First-principles data

Within HSE06, Cl on Bi's site in free-standing monolayer BiOCl (remark: the same atoms are lower as another defect; such values missed their lab check) is found to have an ε(2-/0) − Ev of 1.61 eV, an Ec − ε(2-/0) of 2.16 eV and a (0/-2) charge transition level relative to the vacuum level of -6.57 eV.
Interstitial B in rhombohedral Bi2Te3 [R-3m] was studied in DD-RSH-CAM (remark: a lower state may be missing; spin-orbit coupling matters here, and is left out; this method missed its lab check), where its ε(+/3+) − Ev equals 0.37 eV and its Ec − ε(+/3+) equals 0.32 eV.
A substitutional Pd impurity at the Hf site (Pd_Hf) in monoclinic HfO2 [P2_1/c, No. 14] (total magnetization (μB): 1 for q = -3, 0 for q = -4) was studied in DD-r2SCAN (remark: it has rearranged away from the named sites), where its ε(4-/3-) − Ev equals 5.44 eV and its Ec − ε(4-/3-) equals 1.14 eV.
Interstitial Al (Al_i) in 2H-WS2 [P6_3/mmc, No. 194] was studied in DD-RSH-CAM + a hydrogenic model with r2SCAN's band mass (remark: a lower state may be missing; this method missed its lab check), where its ε(0/+) − Ev equals 1.54 eV and its donor ionization energy (0/+) equals 0.08 eV.
The complex formed by an O vacancy defect and a substitutional Li impurity at the Zn site (Vac_O–Li_Zn) in indium gallium zinc oxide InGaZnO4 [P2/m, No. 10] (cation-ordered structure, O site coordinated by 3 In + 1 Zn, average distance 2.12 Å, total magnetic moment 0 μB for q = +1 and 1 μB for q = 0, metastable configuration for q = +1) was studied in HISS (remark: one charge is never the lowest (negative U); this method missed its lab check), where its ε(0/+) − Ev equals 3.59 eV and its donor ionization energy (0/+) equals 0.45 eV.
Within rev-vdW-DF2, Mo-substitutional Ta in freestanding ML 2H-MoS2 (remark: such values missed their lab check) is found to have an ε(0/+) − Ev of -0.27 eV, a donor ionization energy (0/+) of 2.00 eV, a (+1/0) charge transition level relative to the vacuum level of -6.43 eV, an acceptor ionization energy (-/0) of 0.50 eV, an Ec − ε(-/0) of 1.23 eV and a (0/-1) charge transition level relative to the vacuum level of -5.66 eV.
The complex formed by a substitutional Si dopant and a substitutional N dopant (Si_C–N_C) in cubic diamond (C) (lowest-energy configuration for each charge state) was studied in r²SCAN, where its acceptor ionization energy (-/0) equals 3.71 eV, its pressure derivative of the (0/-1) level position above the valence-band maximum equals 2 meV/GPa and its pressure coefficient of the depth of the (0/-1) charge transition level below the conduction band edge equals 3 meV/GPa.
Within r2SCAN with HSE06 band edges, interstitial Cu (Cu_i) in aluminum arsenide AlAs (remark: a lower state may be missing; less sure for a partly filled d or f shell; a charge may not be stable) is found to have an ε(0/+) − Ev of 2.02 eV, a donor ionization energy (0/+) of 0.06 eV, an acceptor ionization energy (-/0) of 2.05 eV and an Ec − ε(-/0) of 0.04 eV.